According to optB88-vdW, a trigonal LaYO$_{3}$(11$\bar{2}$0) slab (P3m1) (7.6 Å thick film) has an electron affinity (EA) of 1.65 eV.

At the GGA-PBE level, a tetragonal ordered Ga$_{0.6}$Al$_{0.4}$Sb(100) slab (I$\bar{4}$m2) (8.8 Å thick film) shows an electron affinity (EA) of 4.08 eV.

According to GGA-PBEsol, a ferroelectric NaNO$_{2}$(010) slab (10.8 Å thick film) has an electron affinity (EA) of 4.30 eV.

According to r²SCAN, a CuPt-ordered Ga$_{0.5}$Al$_{0.5}$As(11$\bar{2}$0) slab (R3m) (14.0 Å thick film) has an electron affinity (EA) of 4.30 eV.

According to vdW-DF-cx, a sheet of Hf2Se3S has an electron affinity (EA) of 5.14 eV.

According to r²SCAN, a rhombohedral InGa$_{4}$As$_{4}$Sb(11$\bar{2}$0) slab (R3m) (6.2 Å thick film) has an electron affinity (EA) of 4.68 eV.

According to GGA-PBE, a monoclinic ordered In$_{0.5}$Ga$_{0.5}$As(010) slab (Cm) (10.5 Å thick film) has an electron affinity (EA) of 4.16 eV.

Measurements on MoS2 (P63/mmc) find an electron affinity of 4 eV. According to optB86b-vdW, a sheet of 3R-MoS2 (R3m) (4 layers) (remark: doubtful) has an electron affinity (EA) of 4.61 eV.

According to PBEsol+D3, a 4H-SiC(10$\bar{1}$0) slab (film thickness: 5.3 Å, termination: H) has an electron affinity (EA) of 2.05 eV.

At the PBEsol+D3(BJ) level, a trigonal Zn$_{3}$SSe$_{2}$(11$\bar{2}$0) slab (P3m1) (8.0 Å thick film) shows an electron affinity (EA) of 3.74 eV.

At the optB88-vdW level, a sheet of SnP2S6 (R3) (2 layers) shows an electron affinity (EA) of 5.00 eV.

According to GGA-PBEsol, an alpha-quartz GeO$_{2}$(0001) slab (P3$_{1}$21) (5.7 Å thick film) has an electron affinity (EA) of 6.05 eV.

At the GGA-PBE level, an orthorhombic MgHf$_{2}$O$_{5}$(010) slab (Cmcm) (10.4 Å thick film) shows an electron affinity (EA) of 3.54 eV.

At the GGA-PBE level, the (11-20) surface of In4AlP5 (R3m) (6.2 Å film) shows an electron affinity (EA) of 4.59 eV.

Experiment gives BN (cubic, F-43m) an electron affinity of -0.3 eV. At the r²SCAN level, a 2D slab of r-BN (R3m) (2 layers thick) (remark: doubtful) shows an electron affinity (EA) of 0.93 eV.

According to DFT-LDA, a thin film exposing the (001) face of InCl (about 9 Å thick, with gold in place of the outermost indium) has an electron affinity (EA) of 4.08 eV.

According to HSE, the (11-20) surface of ScAlN2 (P3m1) (10.0 Å film) has an electron affinity (EA) of 1.77 eV.

According to vdW-DF-C09, a brannerite-type CdV$_{2}$O$_{6}$(010) slab (C2/m) (3.5 Å thick film) has an electron affinity (EA) of 5.15 eV.

According to GGA-PBE, a 2D slab of Mo$_{2}$WS$_{3}$Te$_{3}$ (remark: doubtful) has an electron affinity (EA) of 4.76 eV.

According to revTPSS, a 2D slab of trigonal ScGe$_{2}$SbS$_{5}$ (P3m1) (1L nanosheet) (remark: doubtful) has an electron affinity (EA) of 4.32 eV.

In experiments on MgO (Fm-3m), the electron affinity is 1 eV. At the GGA-PBEsol level, a h-BN-type MgO(11$\bar{2}$0) slab (10.5 Å thick film) shows an electron affinity (EA) of 2.23 eV.

According to GGA-PBE, a rhombohedral AgCu$_{3}$O$_{2}$(0001) slab (R$\bar{3}$m) (9.2 Å thick film) has an electron affinity (EA) of 4.44 eV.

Measurements on TiO2 (rutile, P42/mnm) find an electron affinity of 4 eV (single crystal, vacuum-reduced n-type, derived using Au work function 4.9 eV, Au Schottky barrier height). According to DFT-LDA, the (110) surface of rutile TiO2 (P42/mnm) (12.9 Å film) has an electron affinity (EA) of 5.69 eV.

At the GGA-PBE level, a 2D slab of Bi$_{4}$Sb$_{4}$SeS$_{3}$Te$_{8}$ (remark: doubtful) shows an electron affinity (EA) of 3.15 eV.